Simulation summary

| crystal | symmetry | system | method | remark | change in the rigid work of separation per Al atom (from the pure crystal's) [eV] | peak traction (in rigid separation, estimated at r2SCAN's peak opening) [GPa] | relative change in the peak traction (from the pure crystal's, estimated at r2SCAN's peak opening) [%] |
|---|---|---|---|---|---|---|---|
| copper | Fm3̄m | decohesion at a (111) layer of aluminum atoms substituting for copper, Al areal density 18.09 nm⁻², i.e. 1 per 2D primitive cell, uncharged cell, interlayer spacing 2.06 Å at the cut | r2SCAN+rVV10 on r2SCAN geometries | not checked against measurements | -0.25 | 22.0 | -8.5 |